formula  space group  case  functional  remark  result
Ba8Bi5Te  I-4  neutral C interstitial, 28-atom cell, from the pure elements  DFT-r2SCAN  -  formation energy 3.28 eV
Pd2Au  #139  zirconium-for-gold substitution, 1 in 9  r2SCAN+SOC  -  D(E) averaged from about 0.4 eV below to about 0.4 eV above EF 0.898 states/eV per atom
ScPdGa5  P4/mmm  neutral Sc-on-Pd antisite, 28-atom cell, from the pure elements  DFT-PBEsol  -  formation energy 2.08 eV
Ga4PAsSb2  #38  neutral native gallium interstitial, 32-atom cell  WC  -  computed E_LUMO − E_HOMO 0.000 eV
InAlSb2  Pm  Sn substituting for In (site 3 of 3), 1 in 12  DFT-HSE06  doubtful  energy of substitution 1.08 eV
InGa7Sb8  #25  mercury-for-gallium substitution (site 1 of 5), 1 in 14  DFT-HSE06  -  computed widest gap in the density of states around EF 0.382 eV; computed E_LUMO − E_HOMO 0.000 eV
CdInGaSe2Te2  #5  -  DFT-r2SCAN  -  computed VBM–CBM gap 1.39 eV
MnSnSe4  #12  neutral tin vacancy, 36-atom cell  PBEsol+DMFT  -  highest long-lived on-site d-electron moment in the paramagnetic (PM) phase 3.253 μ_B; largest instantaneous d-shell magnetic moment 3.474 μ_B
GaAlBN3  Cc  neutral Al-on-B antisite, 36-atom cell  DD-PBE0  -  computed widest gap in the density of states around EF 5.751 eV; computed E_LUMO − E_HOMO 5.751 eV
(0001)-oriented Ni2Se3 surface  #167  7.8 Å film  DFT-r2SCAN  -  D(E) averaged from about 0.4 eV below to about 0.4 eV above EF 0.643 states/eV per atom
(11-20)-oriented HfZrPd4In2 surface  #187  4.5 Å film  DFT-PBEsol  -  computed VBM–CBM gap 0.00 eV
Ca2Fe3RuSi2P2  #5  -  PET-OMat-S (machine-learned potential)  -  atomic volume 15.2 Å3/atom
Cs6GaBAs4  #5  -  DFT-PBEsol  -  atomic volume 40.6 Å3/atom
Ti5Ta3N4  #99  tungsten-for-titanium substitution (site 1 of 5), 1 in 20  DFT-r2SCAN  -  D(E) averaged from about 0.4 eV below to about 0.4 eV above EF 0.620 states/eV per atom
(100)-oriented CaMnSb2 surface  #129  10.7 Å film  DFT-r2SCAN  not the ground state; doubtful: it includes the strain energy of another functional's geometry  surface energy σ 0.90 J/m²
Sb2AsS2  -  neutral Sb vacancy (3-fold site) in a sheet, 30-atom cell  DFT-PBEsol  doubtful  work function φ 4.31 eV
RaGa2Br6  -  neutral radium vacancy in a sheet, 36-atom cell  DFT-r2SCAN  -  E_vac − E_CBM 6.35 eV
InGaTe3  P21/c  -  DFT-HSE06  -  formation energy from the elements -0.40 eV/atom
(110)-oriented NbRh surface  #11  9.5 Å film  DFT (LDA)  doubtful: it includes the strain energy of another functional's geometry  surface energy σ 2.58 J/m²
Sc3CoAu2  #123  -  vdW-DF-cx  doubtful: it includes the strain energy of another functional's geometry  formation energy from the elements -0.67 eV/atom
(010)-oriented Bi5Sb7 surface  #8  6.6 Å film  MACE-MPA-0 (machine-learned potential)  -  surface energy σ 0.33 J/m²
Ta2Nb2As7P  #1  -  DFT-r2SCAN  -  incompressibility 143 GPa
Y3LuCu4C4  #121  -  PET-OMat-S (machine-learned potential)  -  incompressibility 119 GPa
HfZn3Al2Ga  #12  -  DFT-PBEsol  -  longitudinal acoustic velocity (polycrystalline average) 4.866 km s⁻¹; transverse acoustic velocity vT in polycrystalline form 2.807 km s⁻¹; ΘD (elastic) 357.1 K
PdNiF6  R-3  (10-10) surface, 7.1 Å film  r2SCAN+rVV10  -  net spin moment 0.16 μ_B/atom
Na2SiTeO6  #146  tantalum-for-tellurium substitution, 1 in 4  LDA+U  -  net spin magnetization integrated over the cell 0.999 μ_B; max. atomic spin moment ms 0.115 μ_B
(110)-oriented V3Ni2 surface  #139  7.0 Å film  MACE-MPA-0 (machine-learned potential)  -  surface energy σ 2.58 J/m²
Pb4SnSSe4  #12  -  MACE-MPA-0 (machine-learned potential)  without LO-TO splitting  top zone-centre optical mode 177 cm^-1
LaOH  #216  -  DFT-HSE06  -  computed widest gap in the density of states around EF 4.794 eV; computed E_LUMO − E_HOMO 4.794 eV
MgIn2P2  P63/mmc  (10-10) surface, 13.6 Å film  DFT-PBEsol  -  surface energy σ 1.16 J/m²
TaIrO4  #12  neutral tantalum vacancy, 48-atom cell  DD-PBE0  -  computed widest gap in the density of states around EF 0.671 eV; computed E_LUMO − E_HOMO 0.671 eV; net spin magnetization integrated over the cell 3 μ_B; max. atomic spin moment ms 0.887 μ_B
(100)-oriented Cu5Zn2Al surface  #139  7.4 Å film  DFT-HSE06  -  work function φ 4.29 eV